| formula | symmetry | observed | method | result |
|---|---|---|---|---|
| KBa2NH2 | R-3m | - | r2SCAN | density 4.00 g/cm^3; formation energy with respect to competing phases 21 meV/atom; crystal binding energy relative to isolated atoms 2.95 eV atom⁻¹ |
| OsBe2 | #227 | - | r2SCAN | density 12.06 g/cm^3; crystal binding energy relative to isolated atoms 5.53 eV atom⁻¹; DOS at the Fermi level 0.469 per eV per atom |
| ScTiGe | #129 | - | r2SCAN | density 4.93 g/cm^3; formation energy with respect to competing phases -42 meV/atom; crystal binding energy relative to isolated atoms 5.00 eV atom⁻¹; DOS at the Fermi level 0.63 per eV per atom |
| InGaS2 | C2/c | - | r²SCAN+rVV10 | density 4.35 g/cm^3; crystal binding energy relative to isolated atoms 3.62 eV atom⁻¹ |
| tantalum dihydride (TaH2) | #225 | - | r2SCAN | density 13.25 g/cm^3; DOS at the Fermi level 0.35 per eV per atom |
| KIn2C4 | P6/mmm | - | r²SCAN+rVV10 | density 3.78 g/cm^3; formation energy with respect to competing phases 38 meV/atom; crystal binding energy relative to isolated atoms 5.37 eV atom⁻¹; DOS at the Fermi level 0.28 per eV per atom |
| ordered CsCdI0.5Br2.5 | #97 | - | r²SCAN+rVV10 | density 4.92 g/cm^3; formation energy with respect to competing phases 28 meV/atom; crystal binding energy relative to isolated atoms 2.72 eV atom⁻¹ |
| Cs2NaAuS2 | C2/m | - | r2SCAN | density 4.49 g/cm^3; formation energy with respect to competing phases 88 meV/atom; crystal binding energy relative to isolated atoms 2.99 eV atom⁻¹ |
| rubidium trichlorostannate (RbSnCl3) | #63 | - | r²SCAN+rVV10 | density 3.44 g/cm^3; formation energy with respect to competing phases 36 meV/atom; crystal binding energy relative to isolated atoms 3.30 eV atom⁻¹ |
| RaPbO3 | #221 | - | r2SCAN | density 9.80 g/cm^3; formation energy with respect to competing phases -26 meV/atom; crystal binding energy relative to isolated atoms 4.41 eV atom⁻¹; DOS at the Fermi level 0.12 per eV per atom |
| Sr3As10P4 | P21/c | - | r²SCAN+rVV10 | density 4.42 g/cm^3; formation energy with respect to competing phases 45 meV/atom; crystal binding energy relative to isolated atoms 3.48 eV atom⁻¹ |
| Na2S | P63/mmc | Na2S (Fm-3m): density = 1.86 g/cm³ (298 K), cohesive energy = 208 kcal/mol (298 K) | r²SCAN+rVV10 | density 2.19 g/cm^3; formation energy with respect to competing phases 86 meV/atom; crystal binding energy relative to isolated atoms 2.97 eV atom⁻¹ |